Computed values

InGaZnO$_{4}$ (amorphous), O atom (bonded to 3 Ga; 3.01 Å from the defect) at interstitial H (charge -1; as H on metal; nearest metals Zn at 1.6 Å, In at 1.9 Å, Zn at 2.6 Å, Ga at 3.0 Å and In at 3.3 Å) | r2SCAN (remark: such values missed their lab check; a learned potential made the glass; usually not the lowest form at this charge) | ¹⁷O NMR quadrupolar coupling parameter C_Q 5.14 MHz | asymmetry parameter η of the electric field gradient tensor 0.41